Simulation summary

Calculations on antifluorite potassium hexachlororhenate [Fm-3m] with r2SCAN+rVV10 shifted to the HSE06 gap yield an absorption threshold for vertical transitions at α = 10 μm⁻¹ of 3.29 eV, a direct absorption coefficient at 589 nm of 0.00 per μm and an ideal solar cell efficiency η (thickness L = 0.5 μm, direct absorption) of 1.3 %.

Calculations on Ir5Sr6O15 [R32] with r2SCAN shifted to the HSE06 gap yield an absorption threshold for vertical transitions at α = 10 μm⁻¹ of 1.90 eV and an ideal solar cell efficiency η (thickness L = 0.5 μm, direct absorption) of 25.7 %.